First-principles data

With HSE, we obtain for the neutral P_Pt defect (11-fold site) in Pt₅CdP (P4/mmm) (28-atom host supercell) a density of states within about 0.4 eV of the Fermi energy of 0.237 states/eV per atom. Calculations on the (001) surface of YCoGe2 (Cmcm) (6.1 Å film) with r²SCAN yield a work function of 4.25 eV. Calculations on the (110) facet of YScPd₂ (P4/mmm) (9.5 Å slab) with r²SCAN yield a work function of 3.26 eV. With OFR2, we obtain for Ti3Ir2NiAl3 (P-62m) (remark: doubtful: the average over energy may be far from the value at the Fermi level itself, and can even change the other way) a density of states within about 0.4 eV of the Fermi energy of 0.424 states/eV per atom.